Calculated properties

We ran ωB97X on a neutral O vacancy (next to 1 Co) in Sr4TiCoO8 (Cmmm) (28-atom cell) (remark: doubtful: the run may have ended in a false, metastable or unconverged electronic or spin state) and found that its theoretical widest gap near the Fermi level is 7.405 eV, its theoretical gap between filled and empty levels is 7.405 eV, its net spin moment of the cell is 2 μB and its largest spin moment on one atom is 1.673 μB.
We ran HSE06+D3(BJ) on Ga6Se5S (No. 156) and found that its theoretical widest gap near the Fermi level is 1.761 eV and its theoretical gap between filled and empty levels is 1.761 eV.
We ran HSE06 hybrid DFT on a sulfur substitutional on oxygen (site 1 of 2) in PbZrCa2O6 (No. 146) (1 in 24) and found that its theoretical widest gap near the Fermi level is 3.147 eV and its theoretical gap between filled and empty levels is 3.147 eV.
We ran HSE06 hybrid DFT on AuBa2P (No. 166) and found that its theoretical widest gap near the Fermi level is 1.200 eV and its theoretical gap between filled and empty levels is 1.200 eV.
When a magnesium substitutional on scandium (site 2 of 2) in Al2ScN3 (No. 8) (1 in 6) is calculated with CAM-B3LYP, the theoretical widest gap near the Fermi level is 4.368 eV, the theoretical gap between filled and empty levels is 3.211 eV, the net spin moment of the cell is 1 μB and the largest spin moment on one atom is 0.316 μB.
We ran HSE06 hybrid DFT on a neutral Zn vacancy (site 3 of 4) in CdZn4Se2Te3 (Cm) (30-atom cell) and found that its theoretical widest gap near the Fermi level is 1.700 eV and its theoretical gap between filled and empty levels is 0.000 eV.
When TiSr5BaO8 (No. 71) (far pair) is calculated with CAM-B3LYP, the theoretical widest gap near the Fermi level is 7.212 eV and the theoretical gap between filled and empty levels is 7.212 eV.
We ran HSEsol on Bi6MoO12 (R-3) and found that its theoretical widest gap near the Fermi level is 2.823 eV and its theoretical gap between filled and empty levels is 2.823 eV.
We ran HSE06 hybrid DFT on CoRb2Se2 (No. 72) (remark: not the ground state) and found that its theoretical widest gap near the Fermi level is 2.596 eV, its theoretical gap between filled and empty levels is 2.596 eV and its largest spin moment on one atom is 2.614 μB.
When a neutral Al-on-As antisite (site 4 of 4) in GaAl3As4 (P3m1) (32-atom cell) is calculated with r2SCAN meta-GGA (remark: doubtful), the theoretical widest gap near the Fermi level is 0.467 eV. When undoped Ga0.25Al0.75As (alloy, F-43m) is measured, the band gap is 2.0 eV (300 K, indirect, Schottky barrier photoresponse).
We ran HSE06 hybrid DFT on a neutral antimony-on-arsenic antisite defect (site 6 of 6) in Al2Ga5As6Sb (No. 8) (42-atom cell) and found that its theoretical widest gap near the Fermi level is 0.692 eV and its theoretical gap between filled and empty levels is 0.692 eV.
When an indium substitutional on cadmium in CdRb2SbH (No. 11) (1 in 6) is calculated with HSE06 hybrid DFT, the theoretical widest gap near the Fermi level is 0.843 eV, the theoretical gap between filled and empty levels is 0.843 eV, the net spin moment of the cell is 1 μB and the largest spin moment on one atom is 0.057 μB.